{"formula": "Cu2Ga2Se3S", "sg": "C2", "xc": "r2SCAN shifted to the HSE06 gap", "theoretical absorption onset relative to the band gap [eV]": 0.11, "absorption threshold for vertical transitions at α = 10 μm⁻¹ [eV]": 2.71, "direct absorption coefficient at 589 nm [per μm]": 4.9, "limiting efficiency of a 0.5-micrometre-thick solar cell based on the direct absorption spectrum [%]": 28.2}